Computed values

## cleavage of the Ge-O bond in the Ge model cluster GeH(GeH3)2-OH by aqueous H3PO4, 1 M etchant, 3 more waters treated explicitly, associative channel
ωB97M-V/SMD//B3LYP-D4 results
remark: this method missed its lab check; no saddle was found, so a constrained structure stands in for it
electronic energy ΔE of the first TS (formation of the germanium-oxygen bond) with the isolated reactants as zero: -7.8 kJ mol⁻¹